{"compound": "AlGe", "space_group": "Cmcm", "method": "DFT (r2SCAN)", "formation energy from the elements [eV per atom]": 0.0}
{"compound": "Sr-åkermanite (Sr2MgSi2O7)", "system": "(001) slab", "method": "DFT (r2SCAN)", "specific surface energy [J m-2]": 1.2}
{"compound": "Sr3SnO4", "space_group": "Cmc21", "method": "DFT (r2SCAN)", "magnetic moment per atom [μB/atom]": 0.0}
{"compound": "Rh3SbTe5", "space_group": "Cm", "method": "r²SCAN+rVV10", "theoretical density [g/cm^3]": 8.37, "formation energy with respect to competing phases [meV per atom]": 54, "cohesive energy (E_coh) [eV per atom]": 4.10, "electronic DOS g(EF) [per eV per atom]": 0.40}
{"compound": "Ti12CrAl3", "space_group": "P-6m2", "method": "DFT (r2SCAN)", "formation energy from the elements [eV per atom]": -0.2}
{"compound": "Mo3Ga2C2", "space_group": "P-6m2", "system": "NSP calculation", "method": "DFT (r2SCAN)", "theoretical density [g/cm^3]": 8.23, "cohesive energy (E_coh) [eV per atom]": 5.48, "electronic DOS g(EF) [per eV per atom]": 0.448}
{"compound": "MnRhB", "space_group": "Amm2", "method": "DFT (r2SCAN)", "atomic volume [Å³/atom]": 11}
{"compound": "CrVO4", "space_group": "Cc", "method": "hybrid DFT (HSE06)", "theoretical smallest valence-to-conduction band separation at the same k-point [eV]": 2.67, "theoretical density [g/cm^3]": 4.57}
{"compound": "Na4CuO3", "space_group": "Cm", "system": "start: HSE06", "method": "spin-polarised G₀W₀@HSE06 (with r²SCAN+U's spin-orbit coupling added)", "SOC-corrected G₀W₀ bandgap (HSE06 starting point) [eV]": 4.10, "conduction-band-edge exchange splitting ΔEex (G₀W₀/HSE06 + SOC) [eV]": 0.00, "energy of the lowest unoccupied d state above the CBM (G0W0 on HSE06, with SOC) [eV]": 0.07}
{"compound": "NaCaFeO2F2", "space_group": "P4/nmm", "method": "HSE06 fit to orders, Monte Carlo", "remark": "classical, and 497 K with the quantum factor", "T_N (HSE06, fit to magnetic configurations) [K]": 355}
{"compound": "BeSO4", "space_group": "I-4", "method": "hybrid DFT (HSE06)", "theoretical smallest valence-to-conduction band separation at the same k-point [eV]": 9.35}
{"compound": "TiRuS3", "space_group": "Pm", "method": "r²SCAN+rVV10", "theoretical density [g/cm^3]": 4.92, "formation energy with respect to competing phases [meV per atom]": 21, "cohesive energy (E_coh) [eV per atom]": 5.31}
{"compound": "Co3Pd9Te8", "space_group": "R32", "method": "DFT (r2SCAN)", "formation energy from the elements [eV per atom]": -0.3}
{"compound": "CrSi3", "space_group": "P-1", "method": "DFT (r2SCAN)", "theoretical density [g/cm^3]": 4.05, "formation energy with respect to competing phases [meV per atom]": 92, "cohesive energy (E_coh) [eV per atom]": 4.48, "electronic DOS g(EF) [per eV per atom]": 0.05}
{"compound": "Ba6MgF14", "space_group": "R-3", "method": "diffusion Monte Carlo on cohesion (with LDA's fixed nodes)", "DMC cohesive energy [eV per atom]": 5.24}
{"compound": "CrTiF8", "space_group": "P21", "method": "r²SCAN+U+rVV10", "remark": "the magnetic order is undecided", "maximum local moment m_max [Bohr magnetons]": 1.56, "saturation magnetization [T]": 0.20, "energy of the lowest non-ferromagnetic order relative to the ferromagnetic state [meV per magnetic atom]": 0.0}
{"compound": "PtIrBr7", "space_group": "C2/c", "method": "r²SCAN+rVV10", "formation energy from the elements [eV per atom]": -0.3}
{"compound": "HfMo2Mn", "space_group": "P3m1", "method": "DFT (r2SCAN)", "magnetic moment per atom [μB/atom]": 0.3}
{"compound": "Ta4Mn7Si", "space_group": "P-3m1", "method": "DFT (r2SCAN)", "atomic volume [Å³/atom]": 13}
{"compound": "PtSnS2", "space_group": "Cmcm", "method": "r²SCAN+rVV10", "magnetic moment per atom [μB/atom]": 0.0}
{"compound": "ThVO4", "space_group": "I41/a", "method": "hybrid DFT (HSE06)", "remark": "the magnetic order is undecided", "magnetic moment per atom [μB/atom]": 0.2}
{"compound": "NbC6", "space_group": "R-3m", "method": "DFT (r2SCAN)", "remark": "the magnetic order is undecided", "magnetic moment per atom [μB/atom]": 0.2}
{"compound": "Hf2VAu", "space_group": "P4/nmm", "method": "DFT (r2SCAN)", "formation energy from the elements [eV per atom]": -0.3}
{"compound": "AsTeCl", "space_group": "P63mc", "method": "r²SCAN+rVV10", "atomic volume [Å³/atom]": 27}
{"compound": "Mg2Si2AsP3", "space_group": "C2", "method": "G₀W₀@r²SCAN", "lowest direct Eg^QP (G0W0 from r2SCAN) [eV]": 2.27, "r2SCAN-based G0W0 direct–fundamental gap difference [eV]": 0.00}
{"compound": "Cu3InO6", "space_group": "R-3m", "method": "DFT (r2SCAN)", "formation energy from the elements [eV per atom]": -0.7}
{"compound": "WMoMn2", "space_group": "Fm-3m", "method": "PBEsol+DMFT at 600 K with a fixed double counting, paramagnetic", "paramagnetic DMFT band gap [eV]": 0.0, "DMFT mass enhancement 1/Z": 2.24, "DMFT electronic specific heat coefficient per formula unit [mJ/(mol K²)]": 52.8, "largest equal-time local moment ⟨m_z²⟩^(1/2) from dynamical mean-field theory (DMFT) [Bohr magnetons]": 2.19, "largest persistent on-site moment along one axis in the paramagnetic DMFT solution [Bohr magnetons]": 1.12}
{"compound": "Pd2VF7", "space_group": "P42/mnm", "method": "hybrid DFT (HSE06)", "average altermagnetic spin splitting (HSE06) [eV]": 0.025}
{"compound": "FeV2O5", "space_group": "P-1", "method": "r²SCAN+U", "magnetic moment per atom [μB/atom]": 0.2}
{"compound": "K2Nb3SbO11", "space_group": "P1", "method": "DFT (r2SCAN)", "magnetic moment per atom [μB/atom]": 0.0}
{"compound": "GeNb2O5", "space_group": "P-1", "method": "the learned potential PET-MAD, at its own relaxed structure and not DFT's", "volume after relaxation with a machine learning potential [Å³/atom]": 15.22, "ML-potential energy of formation for structures optimised with the same potential [eV per atom]": -2.413, "formation energy with respect to competing phases, with relaxations and energies from the same ML interatomic potential [meV per atom]": 108}
{"compound": "LiCl", "space_group": "P63/mmc", "method": "diffusion Monte Carlo on cohesion (with LDA's fixed nodes, against r²SCAN)", "ΔE_coh (DMC − DFT) [eV per atom]": 0.11}